{"formula": "initially clean Si(100)-p(2×2) (asymmetric dimers) with 3.4 Br/nm² added", "case": "recoil ejection of Br from the surface, Br recoil perpendicular to and away from the surface, outermost site, 1 Br–Si surface bond, cell area 1.18 nm², 0 K", "xc": "r2SCAN molecular dynamics", "remark": "not checked against measurements", "outward E_kin of Br after escape (estimate for 4.746 eV recoil) [eV]": 0.00, "outward E_kin of Br after escape (estimate for 5.007 eV recoil) [eV]": 0.27, "outward E_kin of Br after escape (estimate for 5.364 eV recoil) [eV]": 0.66}